First-principles data

formula  space group  system  functional  minimum optical phonon frequency ω_min at the Γ point (imaginary modes negative) [cm⁻¹]
Ti2ZrLuP2  I4mm, No. 107  biaxial ε∥ = -1.5%, (001) plane  MACE-MPA-0 (machine-learned potential)  122.4